Simulation summary

1. Li₄C₂P₃N (space group Amm2, #38): PBEsol alloy formation enthalpy from the I4/mmm parent compounds Li₂CN₂ and Li₂CP₂ 24.40 meV per atom
2. Li2CPN (space group Fmm2): LDA (remark: doubtful: it includes the strain energy of another functional's geometry) alloy formation enthalpy from the I4/mmm parent compounds Li₂CN₂ and Li₂CP₂ 69.68 meV per atom